| compound | case | method | remark | result |
|---|---|---|---|---|
| amorphous HfO₂ with 6.7 OH/nm² | reaction C4H7O2* + H* → C3H8 + CO2* at a full inhibitor layer of butanoic acid (bound by nPrCOOH + OH* → C4H7O2* + H2O; 5.0 per nm²), 1.19 nm² supercell | HSE06-D3(BJ)//r²SCAN+rVV10 | r2SCAN+rVV10 missed its lab check on layers' densities and losses; a product that is written as adsorbed lies loose; one patch of a glass that a learned potential made; other bonds change too | reaction energy (to the adsorbed products) 1.49 eV; reaction energy (to the separated products) 1.93 eV; desorption energy of the gaseous product 0.44 eV |
| dissociation of adsorbed cyclo[C(CH(CH₃)₂)CHCC(CH₃)(O)CHCH] into cyclo[C(CH(CH₂)(CH₃))CHCC(CH₃)(O)CHCH]* and H* on Ru(10-15) | - | optB88-vdW//rev-vdW-DF2 | not checked against measurements | reaction energy (each species adsorbed separately) -0.34 eV |
| decomposition of adsorbed CHCHCHCCH to adsorbed CHCHCCH and adsorbed CH on Al-terminated θ-CuAl₂(001) | - | optB88-vdW//rev-vdW-DF2 | not checked against measurements | reaction energy (each species adsorbed separately) 0.05 eV |
| SiOCH, modeled as methylated amorphous SiO₂ with 2.8 Si-CH₃ and 1.4 OH per nm² | reaction OH* + BuPO3H2 → O2P(OH)Bu* + H2O (BuPO3H2 = butylphosphonic acid), 1.45 nm² supercell | r²SCAN+rVV10 | not checked against measurements; one patch of a glass that a learned potential made; the slab may have a lower form | reaction energy (from the separated reactants to the adsorbed products) -0.85 eV; reaction energy (from the separated reactants to the separated products) -0.32 eV; reaction energy (from the separated reactants to the separated products, with the surface annealed) -0.48 eV; desorption energy of the gaseous product 0.53 eV |
| F-terminated Si(100)-(2×1) (one F per dimer atom) | etch step F2(g) → F (on a further Si) + F (on the site's neighbour Si), with the surface's As-Si and Si-Si parted (the first reaction of F2 near the Si-Si back bond of (*Si)2(*SiF)SiF; doped with As; As in place of a subsurface Si, two bonds from the site), 1.18 nm² surface cell | r²SCAN+rVV10 | not checked against measurements; a state is metallic, and so sensitive to the k-mesh; for very heavy doping, and the dopant's effect is uncertain by about 0.1 eV | reaction energy (from the separated reactants to the product) -7.51 eV |
| surface reaction cyclo[CCH₂CH(O)CHCHCH](ads) → cyclo[CCHCH(O)CHCHCH](ads) + H(ads) on Mo(110) | - | RPBE//rev-vdW-DF2 | not checked against measurements | reaction energy (each species adsorbed separately) -0.27 eV |
| MoBr₄(a) + Si(a) → MoBr₃(a) + SiBr(a) on tetragonal MoSi₂(112) (Si-terminated) | - | r²SCAN+rVV10//rev-vdW-DF2 | this method puts whole depositions too far uphill; the surface itself rearranges | reaction energy (each species adsorbed separately) -1.52 eV |
| reaction Rh(MeCp)(chd)* + O* → Rh(cyclo[CH2CHCHCHCHCH])(MeCp)* + OH* on Rh(211) | chd: 1,3-cyclohexadiene | r²SCAN+rVV10//rev-vdW-DF2 | this method puts whole depositions too far uphill; a bond is so stretched that an adsorbate may be little more than its pieces; the slab's lower magnetic state isn't used | reaction energy (each species adsorbed separately) -2.44 eV |
| reaction IrCp(CO)* → Ir(CO)* + (Cp)* on Ir(111) | - | r²SCAN+rVV10//rev-vdW-DF2 | this method puts whole depositions too far uphill | reaction energy (each species adsorbed separately) 0.08 eV |
| splitting of CHCN* into CH* + CN* on the mixed nitrogen/titanium-terminated TiN(100) surface | - | RPBE//rev-vdW-DF2 | not checked against measurements | reaction energy (each species adsorbed separately) 1.30 eV |
| splitting of chemisorbed CH₃CC into adsorbed CH₂CC and a hydrogen adatom on Si-terminated TaSi₂(10-12) | - | RPBE//rev-vdW-DF2 | not checked against measurements | reaction energy (each species adsorbed separately) 0.77 eV |
| splitting of SiClCH₃* into CH₃* + SiCl* on the mixed nickel/silicon-terminated NiSi(111) surface | - | rev-vdW-DF2 | not checked against measurements | reaction energy (each species adsorbed separately) -0.75 eV |